Simulation summary

Within r2SCAN, Ag2CuS2 [Immm] is found to have a reflectivity (450 nm) of 26 %, a reflectivity (550 nm) of 28 %, a reflectivity (633 nm) of 27 % and a reflectivity (650 nm) of 28 %.
Within r2SCAN, NbV3W2 [#65] is found to have a reflectivity (450 nm) of 56 %, a reflectivity (550 nm) of 57 %, a reflectivity (633 nm) of 56 % and a reflectivity (650 nm) of 55 %.
Within r2SCAN, W2Ni5Pt5 [#12] is found to have a reflectivity (450 nm) of 66 %, a reflectivity (550 nm) of 67 %, a reflectivity (633 nm) of 65 % and a reflectivity (650 nm) of 65 %.
Within r2SCAN, La5Ag4Zn [#123] is found to have a reflectivity (450 nm) of 49 %, a reflectivity (550 nm) of 55 %, a reflectivity (633 nm) of 55 % and a reflectivity (650 nm) of 56 %.
Mg4PdCu2 [R-3m] was studied in r2SCAN, where its reflectivity (450 nm) equals 65 %, its reflectivity (550 nm) equals 72 %, its reflectivity (633 nm) equals 78 % and its reflectivity (650 nm) equals 79 %.
Within r2SCAN, Ti2MnGa2 [#127] is found to have a reflectivity (450 nm) of 45 %, a reflectivity (550 nm) of 51 %, a reflectivity (633 nm) of 53 % and a reflectivity (650 nm) of 52 %.
VNi4Zn [#12] was studied in r2SCAN, where its reflectivity (450 nm) equals 66 %, its reflectivity (550 nm) equals 67 %, its reflectivity (633 nm) equals 67 % and its reflectivity (650 nm) equals 67 %.
Within r2SCAN, Hf2TaNbGe2 [Immm] is found to have a reflectivity (450 nm) of 50 %, a reflectivity (550 nm) of 53 %, a reflectivity (633 nm) of 52 % and a reflectivity (650 nm) of 53 %.
Sc4SiAsS2 [#10] was studied in r2SCAN, where its reflectivity (450 nm) equals 35 %, its reflectivity (550 nm) equals 40 %, its reflectivity (633 nm) equals 40 % and its reflectivity (650 nm) equals 40 %.
Within r2SCAN, SrGdFe4C4 [#123] is found to have a reflectivity (450 nm) of 44 %, a reflectivity (550 nm) of 48 %, a reflectivity (633 nm) of 46 % and a reflectivity (650 nm) of 47 %.
HfTi3Sn2C2 [P3m1] was studied in r2SCAN, where its reflectivity (450 nm) equals 48 %, its reflectivity (550 nm) equals 47 %, its reflectivity (633 nm) equals 47 % and its reflectivity (650 nm) equals 47 %.
Within r2SCAN, Ca2Ni3PdSb4 [#115] is found to have a reflectivity (450 nm) of 37 %, a reflectivity (550 nm) of 39 %, a reflectivity (633 nm) of 51 % and a reflectivity (650 nm) of 53 %.
Within r2SCAN, Ag2Au2In [#12] is found to have a reflectivity (450 nm) of 69 %, a reflectivity (550 nm) of 74 %, a reflectivity (633 nm) of 77 % and a reflectivity (650 nm) of 78 %.
Within r2SCAN, HfZr2As3 [Immm] is found to have a reflectivity (450 nm) of 40 %, a reflectivity (550 nm) of 39 %, a reflectivity (633 nm) of 38 % and a reflectivity (650 nm) of 39 %.
Within r2SCAN, Ta2IrAu [#123] is found to have a reflectivity (450 nm) of 52 %, a reflectivity (550 nm) of 52 %, a reflectivity (633 nm) of 55 % and a reflectivity (650 nm) of 56 %.
La2Rh4InGe3 [#115] was studied in r2SCAN, where its reflectivity (450 nm) equals 47 %, its reflectivity (550 nm) equals 51 %, its reflectivity (633 nm) equals 49 % and its reflectivity (650 nm) equals 50 %.
PdS [P42/mmc] was studied in r2SCAN, where its reflectivity (450 nm) equals 44 %, its reflectivity (550 nm) equals 49 %, its reflectivity (633 nm) equals 46 % and its reflectivity (650 nm) equals 46 %.
Within r2SCAN, Mg2Pd9Te [P4/mmm] is found to have a reflectivity (450 nm) of 59 %, a reflectivity (550 nm) of 63 %, a reflectivity (633 nm) of 60 % and a reflectivity (650 nm) of 60 %.
Sc3MgPt4 [#123] was studied in r2SCAN, where its reflectivity (450 nm) equals 28 %, its reflectivity (550 nm) equals 56 %, its reflectivity (633 nm) equals 72 % and its reflectivity (650 nm) equals 74 %.
Within r2SCAN, Y2Ir3GaSi4 [#115] is found to have a reflectivity (450 nm) of 40 %, a reflectivity (550 nm) of 45 %, a reflectivity (633 nm) of 54 % and a reflectivity (650 nm) of 55 %.
Within r2SCAN, Pd2TaIn [#123] is found to have a reflectivity (450 nm) of 42 %, a reflectivity (550 nm) of 47 %, a reflectivity (633 nm) of 54 % and a reflectivity (650 nm) of 54 %.
Ni9AlGe2 [P4/mmm] was studied in r2SCAN, where its reflectivity (450 nm) equals 61 %, its reflectivity (550 nm) equals 69 %, its reflectivity (633 nm) equals 69 % and its reflectivity (650 nm) equals 69 %.
LaCu4Zn [#216] was studied in r2SCAN, where its reflectivity (450 nm) equals 55 %, its reflectivity (550 nm) equals 62 %, its reflectivity (633 nm) equals 61 % and its reflectivity (650 nm) equals 61 %.
Mg3Ir2CuIn3 [#189] was studied in r2SCAN, where its reflectivity (450 nm) equals 53 %, its reflectivity (550 nm) equals 62 %, its reflectivity (633 nm) equals 70 % and its reflectivity (650 nm) equals 71 %.
Na4Zn2GeSi [#38] was studied in r2SCAN, where its reflectivity (450 nm) equals 52 %, its reflectivity (550 nm) equals 52 %, its reflectivity (633 nm) equals 46 % and its reflectivity (650 nm) equals 45 %.
HfZrTi2P2 [#107] was studied in r2SCAN, where its reflectivity (450 nm) equals 49 %, its reflectivity (550 nm) equals 51 %, its reflectivity (633 nm) equals 55 % and its reflectivity (650 nm) equals 56 %.
Within r2SCAN, W4Fe3 [#191] is found to have a reflectivity (450 nm) of 59 %, a reflectivity (550 nm) of 59 %, a reflectivity (633 nm) of 64 % and a reflectivity (650 nm) of 65 %.
Within r2SCAN, ScPtIn [Pnma] is found to have a reflectivity (450 nm) of 48 %, a reflectivity (550 nm) of 51 %, a reflectivity (633 nm) of 52 % and a reflectivity (650 nm) of 52 %.
Within r2SCAN, Fe2CoSi [P4mm] is found to have a reflectivity (450 nm) of 55 %, a reflectivity (550 nm) of 56 %, a reflectivity (633 nm) of 57 % and a reflectivity (650 nm) of 58 %.
CuGaAl2 [#63] was studied in r2SCAN, where its reflectivity (450 nm) equals 80 %, its reflectivity (550 nm) equals 80 %, its reflectivity (633 nm) equals 80 % and its reflectivity (650 nm) equals 79 %.
Within r2SCAN, HfTa5Nb6 [#71] is found to have a reflectivity (450 nm) of 46 %, a reflectivity (550 nm) of 42 %, a reflectivity (633 nm) of 57 % and a reflectivity (650 nm) of 61 %.
Within r2SCAN, NbAuZn2 [#123] is found to have a reflectivity (450 nm) of 51 %, a reflectivity (550 nm) of 49 %, a reflectivity (633 nm) of 56 % and a reflectivity (650 nm) of 58 %.